PET-OMat-S (machine-learned potential) predicts that TiAl3-type Pd3In (I4/mmm) (+0.75% uniaxial strain along [110]) (remark: without LO-TO splitting) has a highest zone-center phonon frequency of 190 cm⁻¹.
PBEsol+D3 predicts that AlBP2 (P-4m2) (-1.5% [110] uniaxial strain, lateral dimensions fixed) has a computed band gap of 0.49 eV.
MACE-MPA-0 (machine-learned potential) gives Sn2CdMgO6 (R3) a bulk modulus of 160 GPa.
r2SCAN predicts that AlGa4BN6 (R3) (under uniaxial strain of +2% in the [0001] direction) has a volume of 10.3 Å³ per atom.
PET-OMAD-S (machine-learned potential) predicts that ZnTaSi2 (P4/mmm) has an elastic constant C11 of 133.3 GPa, an elastic constant C12 of 161.4 GPa, an elastic constant C13 of 122.6 GPa, an elastic constant C33 of 249.2 GPa and an elastic constant C44 of 86.72 GPa.
PET-OMat-S (machine-learned potential) predicts that Al2InNP2 (P3m1) has an elastic constant C44 of 37.39 GPa, a Poisson's ratio (Hill average) of 0.276, a Vickers hardness (empirical estimate) of 7.018 GPa, a longitudinal speed of sound in a polycrystal of 6.508 km/s, a transverse speed of sound in a polycrystal of 3.618 km/s and an elastic Debye temperature of 448.9 K.
PET-MAD-S 1.6+D3(BJ) (machine-learned potential) predicts that SrIn2O4 (strontium indate) (Pnma) (under uniaxial strain of +2.4% in the [001] direction) has an energy relative to the unstrained cell of 4.381 meV/atom and a uniaxial stress, positive in tension of 4.445 GPa.
HSE06+D3(BJ) gives C2ClNO (P-1) (remark: without LO-TO splitting) a highest zone-center phonon frequency of 2363 cm⁻¹.
BEEF-vdW gives CdGeTeO6 (P312) an elastic constant C33 of 129.2 GPa, an elastic constant C44 of 33.26 GPa, a Poisson's ratio (Hill average) of 0.303, a longitudinal speed of sound in a polycrystal of 5.490 km/s, a transverse speed of sound in a polycrystal of 2.918 km/s and an elastic Debye temperature of 416.6 K.
r2SCAN gives Al6P5As (C222) a longest distance from Al to its first shell of neighbours of 2.433 Å.
LDA predicts that Sn4PbS2Se3 (Imm2) (remark: doubtful: it includes the strain energy of another functional's geometry) has an energy of mixing from Pb5S2Se3 and Sn5S2Se3 in the Immm structure of 9.984 meV/atom.
AM05 gives Ga2Mg2PN (Imma) a density of states within about 0.4 eV of the Fermi level of 0.230 states/eV per atom.
PBEsol gives Na2LaO6I (R-3) (+2% biaxial strain in the (11-20) plane, other dimensions held) an energy relative to the unstrained cell of 7.046 meV/atom and a mean in-plane stress, positive in tension of 3.878 GPa.
PET-OMAD-S (machine-learned potential) gives NaTlCdSe2 (C2/m) a formation energy of -0.64 eV per atom.
PET-OMat-S (machine-learned potential) predicts that Zn2Ni3Ca (P6/mmm) has a shear modulus (Hill average) of 53.41 GPa, a Young's modulus (Hill average) of 136.7 GPa, an elastic constant C11 of 158.4 GPa, an elastic constant C12 of 58.79 GPa, an elastic constant C13 of 76.03 GPa and an elastic constant C33 of 206.4 GPa.
BLYP predicts that Zr4S7Te (R3m) (constrained to the Sn4S7Te lattice) has a computed smallest direct gap of 0.349 eV.
PBEsol predicts that HfNbCN (R3m) (remark: without LO-TO splitting) has a highest zone-center phonon frequency of 650 cm⁻¹.
PBEsol predicts that PtMn5 (Cmmm) (remark: doubtful) has a volume of 11.8 Å³ per atom.
r2SCAN predicts that Zn2CdHgS3Se (Amm2) (+0.75% biaxial strain in the (100) plane) has a lowest optical phonon at the zone centre (negative if imaginary) of 28.05 cm⁻¹.
PBEsol predicts that GaAsO4 (F-43m) (remark: without LO-TO splitting) has a highest zone-center phonon frequency of 1055 cm⁻¹.
r2SCAN+rVV10 predicts that AgAuPtY (I-4m2) (under uniaxial strain of +0.5% in the [001] direction) has a density of states within about 0.2 eV of the Fermi level of 0.385 states/eV per atom, a mean Fermi velocity of 5.633 10⁵ m/s, an energy relative to the unstrained cell of 0.122 meV/atom and a uniaxial stress, positive in tension of 0.484 GPa.
RPA@r2SCAN predicts that PbFe2Ti (Fm-3m) has a formation energy of 0.07 eV per atom.
PET-MAD-S 1.6 (machine-learned potential) gives Cu2SrSiS4 (I-42m) a lowest optical phonon at the zone centre (negative if imaginary) of 54.13 cm⁻¹.
PBEsol gives Al5P2As3 (I-4m2) (at a pressure of 1.5 GPa) (remark: without LO-TO splitting) a highest zone-center phonon frequency of 448 cm⁻¹.